HfSn2S5Se [Cm], under 0.5 GPa pressure by r2SCAN+rVV10 -> longest center-to-vertex distance in the Sn coordination polyhedron 2.669 Å, relative volume change -1.751 %
SnF4 [C2/c], at 3 GPa by HSE06+D3 -> longest center-to-vertex distance in the Sn coordination polyhedron 2.099 Å, relative volume change -6.311 %
ordered Ag2ZnSn0.5Si0.5O4 [P1], -2.4% (100) biaxial strain by HSE06 -> longest center-to-vertex distance in the Sn coordination polyhedron 1.948 Å, strain perpendicular to the (100) plane 2.823 %
SnSe (stannous selenide) [P2_1/m], -1% [100] uniaxial strain by rVV10 -> longest center-to-vertex distance in the Sn coordination polyhedron 2.946 Å, average lateral strain 0.285 %
Fe5Sn2Si [Cmmm], +1.5% uniaxial strain along [010] by PBEsol (remark: not the ground state) -> longest center-to-vertex distance in the Sn coordination polyhedron 3.097 Å, average lateral strain -0.602 %
PbMgSn3Se2Te3 [Amm2], +0.5% (001) biaxial strain by r²SCAN -> longest center-to-vertex distance in the Sn coordination polyhedron 3.558 Å, strain perpendicular to the (001) plane -0.101 %
ordered Rh5Sn0.5Ge2.5 [Pm], +3% (001) biaxial strain by r²SCAN -> longest center-to-vertex distance in the Sn coordination polyhedron 3.280 Å, strain perpendicular to the (001) plane -3.385 %
La4SnPbO10 [P2/m], +3% [010] uniaxial strain by HSE06 -> longest center-to-vertex distance in the Sn coordination polyhedron 2.193 Å, average lateral strain -1.017 %
NbSn2 [Fddd], -0.8% (001) biaxial strain by r²SCAN -> longest center-to-vertex distance in the Sn coordination polyhedron 3.631 Å, strain perpendicular to the (001) plane 0.535 %
beta-stannous sulfide [Cmcm], +1% (001) biaxial strain by HSE06 -> longest center-to-vertex distance in the Sn coordination polyhedron 2.910 Å, strain perpendicular to the (001) plane -0.518 %
Pd4AuCuSn2 [Pmmm], -4.5% biaxial strain in the (001) plane by r²SCAN -> longest center-to-vertex distance in the Sn coordination polyhedron 3.021 Å, strain perpendicular to the (001) plane 6.414 %